Computed values

wurtzite GaN (space group P63mc), zinc-lithium pair (Zn_Ga–Li_i), charge-state-specific ground-state geometry by r2SCAN meta-GGA (remark: not checked against measurements) -> lowest principal value of the elastic dipole (positive if it expands the crystal) (charge 0) 6.4 eV, middle principal value of the elastic dipole (positive if it expands the crystal) (charge 0) 6.8 eV, highest principal value of the elastic dipole (positive if it expands the crystal) (charge 0) 7.9 eV